Computed values

Calculations on Sr3Ir4Ga4 (I-43m) with DFT (r2SCAN) yield an interband ε2 at 3 eV of 4.7 and an interband ε2 at 5 eV of 7.1.

With DFT (r2SCAN), we obtain for orthorhombic LaAu4Al (Cmmm) an interband ε2 at 3 eV of 7.3 and an interband ε2 at 5 eV of 7.3.

With DFT (r2SCAN), we obtain for YbB2 (P6/mmm) an interband ε2 at 3 eV of 5.2 and an interband ε2 at 5 eV of 5.1.

Calculations on tetragonal HfPt6Zn (P4/mmm) with DFT (r2SCAN) yield an interband ε2 at 0.5 eV of 17, an interband ε2 at 0.75 eV of 29, an interband ε2 at 1 eV of 33, an interband ε2 at 1.25 eV of 38, an interband ε2 at 1.5 eV of 28 and an interband ε2 at 2 eV of 29.

With DFT (r2SCAN), we obtain for orthorhombic SrLaPd2 (Amm2) an interband ε2 at 0.5 eV of 40, an interband ε2 at 0.75 eV of 17, an interband ε2 at 1 eV of 12, an interband ε2 at 1.25 eV of 19, an interband ε2 at 1.5 eV of 17 and an interband ε2 at 2 eV of 12.

With DFT (r2SCAN), we obtain for orthorhombic Nb14MoRu (Cmmm) an interband ε2 at 3 eV of 20 and an interband ε2 at 5 eV of 19.

Calculations on BaMg2ZnGa (I4mm) with DFT (r2SCAN) yield an interband ε2 at 0.5 eV of 39, an interband ε2 at 0.75 eV of 30, an interband ε2 at 1 eV of 32, an interband ε2 at 1.25 eV of 26, an interband ε2 at 1.5 eV of 17 and an interband ε2 at 2 eV of 19.

Calculations on tetragonal YRhPtSi2 (P4/nmm) with DFT (r2SCAN) yield an interband ε2 at 0.5 eV of 33, an interband ε2 at 0.75 eV of 43, an interband ε2 at 1 eV of 37, an interband ε2 at 1.25 eV of 28, an interband ε2 at 1.5 eV of 18 and an interband ε2 at 2 eV of 13.

With DFT (r2SCAN), we obtain for tetragonal CaAu2ZnGa (I-4m2) an interband ε2 at 3 eV of 4.6 and an interband ε2 at 5 eV of 5.8.

With DFT (r2SCAN), we obtain for cubic Al3TiN4 (Pm-3m) an interband ε2 at 0.5 eV of 0.43, an interband ε2 at 0.75 eV of 0.12, an interband ε2 at 1 eV of 0.05, an interband ε2 at 1.25 eV of 0.03, an interband ε2 at 1.5 eV of 0.01 and an interband ε2 at 2 eV of 0.00.

With DFT (r2SCAN), we obtain for Mo2NiB2 (Immm) an interband ε2 at 0.5 eV of 74, an interband ε2 at 0.75 eV of 53, an interband ε2 at 1 eV of 41, an interband ε2 at 1.25 eV of 34, an interband ε2 at 1.5 eV of 28 and an interband ε2 at 2 eV of 27.

With DFT (r2SCAN), we obtain for tetragonal ScZn2In (P4/mmm) an interband ε2 at 3 eV of 13 and an interband ε2 at 5 eV of 10.